First-principles data

According to BLYP, tetragonal Pb5S2SeTe2 in I4mm has an electron band mass of 1.06 m_e. According to HSE06+D3, monoclinic AlGaTe2 in Cm has a density ρ of 4.662 g/cm³, an average nearest-neighbor distance ⟨d_NN⟩ of 2.564 Å, a length of lattice vector a of 7.084 Å, a length of lattice vector b of 12.27 Å, a cell length c of 8.972 Å and a β (conventional cell) of 105.3 deg. At the HSE level, Ag3TlZrS4 in P-43m (+1% biaxial strain in the (001) plane) shows a theoretical minimum direct band gap of 3.435 eV, a hole effective mass m_h* harmonically averaged over directions of 0.821 m_e, an energy difference ΔE with respect to the unstrained lattice of 0.910 meV per atom and a mean biaxial stress (tension positive) of 0.575 GPa. At the PET-OMAD-S+D3(BJ) (machine-learned potential) level, 2H-barium nickelate (biaxial ε_∥ = +1%, (11-20) plane) shows an energy difference ΔE with respect to the unstrained lattice of 1.664 meV per atom and a mean biaxial stress (tension positive) of 2.049 GPa. At the MACE-MPA-0 (machine-learned potential) level, orthorhombic TaSi3C4 in Amm2 shows a lowest ω_opt(Γ) (< 0 if imaginary) of 134.9 1/cm. At the r2SCAN+rVV10 level, tetragonal Fe2WCSn in P4/mmm shows a theoretical bandgap of 0.0 eV. According to HSE, rhombohedral RbBr3 (rubidium tribromide) in R-3m (using the KBr3 cell parameters) has an average nearest-neighbor distance ⟨d_NN⟩ of 2.733 Å and an average Rb-site bond length (6 nearest neighbors) of 3.378 Å. According to r²SCAN, tetragonal Sn4GeTe5 in I4/mmm (+1.5% uniaxial deformation along [001]) has a theoretical minimum direct band gap of 0.157 eV. According to ωB97X, triclinic C28H18N6 in P-1 has a theoretical minimum direct band gap of 4.706 eV. According to EAM (force field), orthorhombic Fe3CoPtNi7 in Pmm2 has a K_0 of 168 GPa. According to GGA-PBEsol, orthorhombic NiCuAg in Imma (at 4.5 GPa) has a theoretical bandgap of 0.0 eV. According to HSE, tetragonal ScPt2Hg in P4/mmm (remark: doubtful: it includes the strain energy of another functional's geometry) has a ΔE_f of -0.8 eV/atom.